Calculated properties

1. α-cristobalite SiO2(101) slab with single (Q3) silanols at a coverage of 4.9 nm⁻², surface O atom (bonded to Si, and to Ga of the adsorbate; 0.3 Å below the adsorbate-free surface's top heavy atom) beside the adsorbed product of the step O-GaCl2* + H → O-GaCl* + HCl (earlier: GaCl3 monomer binds at O-H and loses Cl as HCl), coverage 0.61 per nm²: HSE06 ΔSCF on r²SCAN+rVV10 geometries (remark: its lab check passed, but had no case like this; the product may have lower forms) O 1s BE (vs. E_vac of the adsorbate-free surface, one-point calibration to experiment) 536.72 eV, binding energy offset of the oxygen 1s photoemission peak from the substrate's own peak -1.23 eV
2. hydroxylated (-111) face of monoclinic-phase HfO2 bearing 2.3 terminal and 2.3 bridging OH groups per square nanometer, surface O atom (bonded to Hf, and to Ti of the adsorbate; level with the adsorbate-free surface's top heavy atom) beside the adsorbed product of the step O-H* + O-Ti(OiPr)3* → (O)2Ti(OiPr)2* + iPrOH (earlier: Ti(OiPr)4 binds at O-H and loses OiPr as iPrOH), coverage 0.76 per nm²: HSE06 ΔSCF on r²SCAN+rVV10 geometries (remark: its lab check passed, but had no case like this; the product may have lower forms) O 1s BE (vs. E_vac of the adsorbate-free surface, one-point calibration to experiment) 534.75 eV, binding energy offset of the oxygen 1s photoemission peak from the substrate's own peak -0.45 eV
3. adsorbate-free β-Ga2O3(010), surface O atom (bonded to Ga, and to Ta of the adsorbate; 1.0 Å above the adsorbate-free surface's top heavy atom) beside reacted TaCl5 (split into Cl4Ta (on Ga and O) and Cl (on Ga)), coverage 0.73 per nm²: PBEsol ΔSCF on r²SCAN+rVV10 geometries (remark: its lab check passed, but had no case like this; the surface is metastable, as it has a lower form; other products may be lower) O 1s BE (vs. E_vac of the adsorbate-free surface, one-point calibration to experiment) 537.27 eV, binding energy offset of the oxygen 1s photoemission peak from the substrate's own peak 0.85 eV
4. Al2O3 (amorphous, 7.2 surface OH per nm²), surface O atom (bonded to 3 Al; accepting an H bond from O; 2.9 Å below the adsorbate-free surface's top heavy atom) beside the adsorbed product of the step O-H* + TiCl4 → O-TiCl3* + HCl, coverage 0.90 per nm²: HSE06 ΔSCF on r²SCAN+rVV10 geometries (remark: its lab check passed, but had no case like this; one small patch, and a learned potential made the glass; the surface is metastable, as it has a lower form; the product may have lower forms) O 1s BE (vs. E_vac of the adsorbate-free surface, one-point calibration to experiment) 535.94 eV, binding energy offset of the oxygen 1s photoemission peak from the substrate's own peak -0.05 eV
5. adsorbate-free β-Si3N4(10-10), O atom (bonded to H and C) of intact adsorbed acetic acid, coverage 0.76 per nm²: PBEsol ΔSCF on r²SCAN+rVV10 geometries (remark: its lab check passed, but had no case like this; at best metastable, as a reacted form is lower; a bond of the surface opens) O 1s BE (vs. E_vac of the adsorbate-free surface, one-point calibration to experiment) 538.10 eV
6. hydroxylated m-ZrO2(-111) slab with 4.5 bridge-bonded OH per nm² of surface, surface O atom (bonded to H and Zr; accepting an H bond from O; 0.3 Å above the adsorbate-free surface's top heavy atom) beside intact adsorbed Ti(NMe2)4, coverage 0.75 per nm²: PBEsol ΔSCF on r²SCAN+rVV10 geometries (remark: its lab check passed, but had no case like this; a bond of the surface opens) O 1s BE (vs. E_vac of the adsorbate-free surface, one-point calibration to experiment) 535.46 eV, binding energy offset of the oxygen 1s photoemission peak from the substrate's own peak 0.63 eV
7. TiO2(101) (anatase, clean surface), surface O atom (bonded to 2 Ti, and to Si of the adsorbate; 0.2 Å above the adsorbate-free surface's top heavy atom) beside reacted SiHCl3 (split into Cl2HSi (on O and Ti) and Cl (on Ti)), coverage 0.86 per nm²: HSE06 ΔSCF on r²SCAN+rVV10 geometries (remark: its lab check passed, but had no case like this; other products may be lower) O 1s BE (vs. E_vac of the adsorbate-free surface, one-point calibration to experiment) 536.91 eV, binding energy offset of the oxygen 1s photoemission peak from the substrate's own peak 1.27 eV
8. hydroxylated wurtzite ZnO(10-10) slab with surface densities of 3.0 terminal OH, 3.0 bridging OH and 3.0 H2O per nm², surface O atom (bonded to H and 3 Zn; donating an H bond to O; 1.7 Å below the adsorbate-free surface's top heavy atom) beside reacted HCOOH (split into CHO2 (on Zn) and H (on O)), coverage 0.75 per nm²: r²SCAN ΔSCF on r²SCAN+rVV10 geometries (remark: other products may be lower) O 1s BE (vs. E_vac of the adsorbate-free surface, one-point calibration to experiment) 536.49 eV, binding energy offset of the oxygen 1s photoemission peak from the substrate's own peak 1.54 eV, O 1s CLS in the initial-state approximation, relative to the substrate peak 0.74 eV, O 1s core-level shift from the substrate line (final-state part only) 0.80 eV